- RbFeS2 (space group C2/c): r2SCAN+rVV10 elastic constant (C44) 3.2 GPa, elastic constant (C55) 19.6 GPa, elastic constant (C66) 11.3 GPa, elastic constant (C15) -8.3 GPa, elastic constant (C25) -0.5 GPa, elastic constant (C35) -6.2 GPa
- monoclinic Sc2WC2 (space group C2/c): r2SCAN elastic constant (C44) 101 GPa, elastic constant (C55) 156 GPa, elastic constant (C66) 97.0 GPa, elastic constant (C15) -33.3 GPa, elastic constant (C25) 12.6 GPa, elastic constant (C35) -36.5 GPa
- C10H22O4SeSn2 (space group P-1): r2SCAN+rVV10 elastic constant (C24) 0.5 GPa, elastic constant (C25) -0.4 GPa, elastic constant (C26) -1.1 GPa, elastic constant (C34) 1.9 GPa, elastic constant (C35) -0.8 GPa, elastic constant (C36) -1.2 GPa
- C4H7CuNO5 (space group P21/c): r2SCAN+rVV10 elastic constant (C44) 5.8 GPa, elastic constant (C55) 13.3 GPa, elastic constant (C66) 18.6 GPa, elastic constant (C15) -1.1 GPa, elastic constant (C25) -1.5 GPa, elastic constant (C35) 3.7 GPa
- rhombohedral Ca4MgGa2 (space group R-3m): r2SCAN elastic constant (C11) 52.1 GPa, elastic constant (C12) 32.0 GPa, elastic constant (C13) 12.1 GPa, elastic constant (C33) 65.5 GPa, elastic constant (C44) 20.1 GPa, elastic constant (C14) -7.7 GPa
- hexagonal Ti4RhC2Se (space group P-6m2): r2SCAN elastic constant (C11) 329 GPa, elastic constant (C12) 89.1 GPa, elastic constant (C13) 128 GPa, elastic constant (C33) 349 GPa, elastic constant (C44) 53.9 GPa
- monoclinic Cd3PI2Br (space group Pm): r2SCAN+rVV10 elastic constant (C46) 0.1 GPa
- tetragonal Ca2AgZn4Si3 (space group P-4m2): r2SCAN elastic constant (C11) 136 GPa, elastic constant (C12) 32.7 GPa, elastic constant (C13) 51.1 GPa, elastic constant (C33) 152 GPa, elastic constant (C44) 40.8 GPa, elastic constant (C66) 34.1 GPa
- triclinic LiZnBO3 (space group P-1): r2SCAN elastic constant (C11) 251 GPa, elastic constant (C12) 72.9 GPa, elastic constant (C13) 111 GPa, elastic constant (C22) 99.4 GPa, elastic constant (C23) 82.8 GPa, elastic constant (C33) 196 GPa
- tetragonal Ba3Zn2In (space group P4/mmm): r2SCAN elastic constant (C11) 38.3 GPa, elastic constant (C12) 14.2 GPa, elastic constant (C13) 16.5 GPa, elastic constant (C33) 38.5 GPa, elastic constant (C44) 19.1 GPa, elastic constant (C66) 19.7 GPa
- orthorhombic Ba3Bi2O (space group Cmcm): r2SCAN+rVV10 elastic constant (C11) 46.2 GPa, elastic constant (C12) 28.2 GPa, elastic constant (C13) 16.2 GPa, elastic constant (C22) 75.2 GPa, elastic constant (C23) 19.5 GPa, elastic constant (C33) 56.5 GPa
- tetragonal La8BiSb5 (space group I-4): r2SCAN+rVV10 elastic constant (C11) 105 GPa, elastic constant (C12) 26.7 GPa, elastic constant (C13) 27.5 GPa, elastic constant (C33) 106 GPa, elastic constant (C44) 24.1 GPa, elastic constant (C66) 23.5 GPa
- monoclinic Sr8NiMn2N8 (space group C2/m): r2SCAN elastic constant (C11) 103 GPa, elastic constant (C12) 37.5 GPa, elastic constant (C13) 39.8 GPa, elastic constant (C22) 148 GPa, elastic constant (C23) 44.4 GPa, elastic constant (C33) 115 GPa
- Nb3CoAl3Si2 (space group P-62m): r2SCAN elastic constant (C11) 277 GPa, elastic constant (C12) 133 GPa, elastic constant (C13) 137 GPa, elastic constant (C33) 253 GPa, elastic constant (C44) 128 GPa
- sulvanite Cu3NbTe4 (space group P-43m): r2SCAN+rVV10 elastic constant (C11) 71.6 GPa, elastic constant (C12) 21.3 GPa, elastic constant (C44) 25.1 GPa
- C3H2N2O3 (space group P21/c): r2SCAN+rVV10 elastic constant (C44) 3.0 GPa, elastic constant (C55) 11.1 GPa, elastic constant (C66) 16.0 GPa, elastic constant (C15) 0.6 GPa, elastic constant (C25) 0.0 GPa, elastic constant (C35) 2.4 GPa